Simulation summary

## the reaction Rh(Cp)* → Rh(cyclo[CCHCHCHCH])* + H* on Rh(100)
rev-vdW-DF2 results
carbon-hydrogen distance in the activated complex (bond being broken): 1.56 Å
magnitude of the imaginary vibrational wavenumber at the saddle point, slab kept rigid: 764 cm^-1
net charge on the adsorbate at the saddle point (Bader partitioning): -0.21 e
ZPVE correction to the forward barrier height: -0.23 eV

## Ir deposition on the (100) face of Ir via thermal ALD half-cycles of Ir(acac)3 and H2O, doses: 10 Pa for 2 s then 100 Pa for 10 s, with 5 s purges, acac: acetylacetonate
a mean-field microkinetic model on r2SCAN+rVV10//rev-vdW-DF2 (worse than guessing on published processes) results
remark: this model missed its lab check; the model has no sink for the precursor's carbon, so any that stays limits growth; saturation is unsure, as dense layers rebuild the surface; no growth of Ir, with solid C favoured; that may be false, as this functional puts deposition too far uphill
net number of Ir atoms deposited per unit area per cycle at 100 °C: 0.00 atoms/nm²

## WSe2 (monolayer), one impact of a neutral 25 eV Kr atom, incident along the normal, aimed at a point 0.1 Å from the highest W atom, on a line that passes 1.84 Å from Se at the top and 1.87 Å from Se at the top, slab at 0 K, depths below the host's highest atom, negative above it
r2SCAN molecular dynamics results
remark: one trajectory, not a mean
nearest-neighbor distance d_NN of the projectile at 1.3 fs: 4.00 Å
nearest-neighbor distance d_NN of the projectile at 9.8 fs: 3.44 Å
nearest-neighbor distance d_NN of the projectile at 18.5 fs: 2.91 Å
nearest-neighbor distance d_NN of the projectile at 27.5 fs: 2.47 Å
nearest-neighbor distance d_NN of the projectile at 38 fs: 2.19 Å
nearest-neighbor distance d_NN of the projectile at 40.7 fs: 2.17 Å

## IrAl in Pm-3m, cubic, randomly distributed substitutional Si on Al sites, 11.8 per 100 lattice sites, or 24% of the Al sites
PBEsol results
remark: a cell changed shape, which a film might not allow
mass density: 13.6 g cm⁻³
ΔV/V_0 vs. the defect-free crystal with equal site count (uncertainty ≥ 0.5 percentage points): 0.0 %

## wurtzite ZnO in P6_3mc, hexagonal, point defect O_i, net spin 1 μB at charge +1 and 0 μB at charge 0
r2SCAN results
remark: one charge would lose its carrier to a band; this method missed its lab check
(1+/0) donor level above the valence band: -0.14 eV
(1+/0) donor level below the conduction band: 1.40 eV

## a single Au adatom at an A step (with a square microfacet) of Ru(0001)
transition-state theory on RPBE with PBEsol's prefactor results
remark: the same calculation in r2SCAN+rVV10 missed its lab check on barriers
edge-diffusion jump rate per path along the base of the step at 25 °C: 5.8e+06 s⁻¹
edge-diffusion jump rate per path along the base of the step at 100 °C: 8e+07 s⁻¹
edge-diffusion jump rate per path along the base of the step at 250 °C: 1.6e+09 s⁻¹
edge-diffusion jump rate per path along the base of the step at 400 °C: 8.4e+09 s⁻¹

## monoclinic ZrO2 in P21/c, C on O's site, on the O site with 3 Zr neighbours at a mean 2.09 Å, net spin 0 μB at charge +4 and 1 μB at charge +3
HISS results
remark: it has rearranged away from the named sites; such values missed their lab check
vertical emission energy for radiative electron capture at charge state +4: 1.64 eV
E_opt (vertical), electron photoionization to the conduction band from charge +3: 4.44 eV

## initially clean asymmetric-dimer Ge(100)-p(2×2) with Cl added to a coverage of 6.3 × 10¹⁴ atoms/cm², recoil ejection of Cl from the surface, kick along the outward normal to the Cl atom, which has 1 Cl-Ge bond to the surface and is outermost, 1.28 nm² cell at 0 K, one trajectory after a recoil of 4.026 eV
r2SCAN molecular dynamics results
ΔE_pot at 13.21 fs: 1.03 eV
ΔE_pot at 25.29 fs: 1.92 eV
ΔE_pot at 43.78 fs: 2.72 eV
ΔE_pot at 68.38 fs: 3.19 eV
ΔE_pot at 99.64 fs: 3.42 eV

## wurtzite-type Al0.67Sc0.33N(0001) capacitor with Ti-terminated TiN(111) electrodes at zero bias, 8 cation planes thick, ordered alloy with zigzag chains of the rarer cation, rock-salt TiN strained to fit the film, abrupt single-domain model, with Ta in place of the metal of the electrode's first plane at its top interface, polarized away from the top interface
PBEsol on r2SCAN+rVV10 geometries results
remark: not checked against measurements; the electrode is strained by up to 5.6%; an electrode reconstructed
E_⊥ in the film (normal to the film plane, negative if opposing P): 5.3 MV/cm

## the aqueous cleavage of the Ge-H bond of GeH(SiH3)2-H (a cluster model of SiGe) by acid hydrolysis with H3O⁺, 3 further explicit waters, etchant at 1 mol/L, direct path with no adduct
LC-ωPBE-D3(BJ)/SMD//B3LYP-D4 results
remark: this method missed its lab check
ΔG of the reactant complex vs. separated reactants (25 °C): 33.4 kJ mol⁻¹
activation free energy ΔG‡ for Ge–H scission with Ge–O bond formation and 2 H transfers at 25 °C (referenced to infinitely separated reactants): 154.3 kJ mol⁻¹
free energy of the product complex with respect to the isolated reactants at 25 °C: 39.8 kJ mol⁻¹

## Cl added to a threefold-coordinated Si atom (bonded to three C) near the 4H-SiC(0001)–Al2O3 interface, 0.9 Å into the 4H-SiC from interface 1, the Si face, (0001), of 4H-SiC against Al2O3
HSE06 results
remark: one site in one model; the passivant also bonds to other atoms
net spin moment, q = 0: 0.00 μB
shortest interatomic distance from the Cl atom to a bonded neighbour, Si, charge state 0: 2.082 Å
IAO charge of the Cl atom, charge state 0: -0.14 e

## MgZnO2 (Pmc21) with F on 1.56% of the O sites (6.6×10²⁰ cm⁻³), ordered alloy, periodic array of neutral dopants, site beside 2 Mg and 2 Zn, at the undoped r2SCAN lattice, site symmetry m, no spin-orbit coupling
LAK on r2SCAN geometries results
remark: not checked against measurements; another form is close in energy, and other methods may prefer it
band velocity renormalization v/v_undoped at the Fermi surface (corrected for Brillouin-zone folding): 0.98
unfolded spectral weight at the Fermi wave vector k_F: 97 %
F-projected weight of the band at E_F: 0.9 %
projected weight of the undoped band on the atom to be replaced, at the Fermi surface: 1.0 %

## α-Al2O3 in R-3c, Mg on Al's site next to N on O's site, charge +3, spin 1/2, about C1 symmetry, nucleus: Al with 6 O at 1.79 to 2.15 Å, 2.56 Å from the atom with the most spin
PBEsol on HSE06 geometries results
remark: the isotropic part lacks core polarization
²⁷Al Fermi contact coupling A_iso: 3.00 MHz
b(²⁷Al) = (A_∥ − A_iso)/2: 1.36 MHz

## amorphous mixed oxide of indium, gallium and zinc in the atomic proportions 2:1:3, In atom (bonded to 6 O at 2.09 to 2.35 Å), defect-free, quenched sample 7
LAK on r2SCAN geometries results
remark: such values missed their lab check, which had only other elements; a learned potential made the glass
¹¹⁵In C_Q: 168 MHz

## bare GaAs (110) substrate, surface Ga atom (bonded to 3 As, and to O of the adsorbate; 0.3 Å below the adsorbate-free surface's top heavy atom) beside the adsorbed product of the step MeOH → OMe* + H* (MeOH dissociates at a bond to H), coverage 0.74 per nm²
r2SCAN+rVV10 results
remark: the product may have lower forms
d_min(Ga–As): 2.43 Å
length of the longest gallium–arsenic bond: 2.57 Å
Ga(surface)-O(adsorbate) bond distance: 1.81 Å

## Si–H bond-breaking reaction of SiH2(GeH3)–H, a cluster model for SiGe, with NH2O⁻(aq), 3 further explicit waters, etchant at 1 mol/L, associative path
LC-ωPBE-D3(BJ)/SMD//B3LYP-D4 results
remark: this method missed its lab check; the vibrations don't confirm a saddle
ΔG‡(TS1) vs. separated reactants (Si–O formation, 25 °C): 33.1 kJ mol⁻¹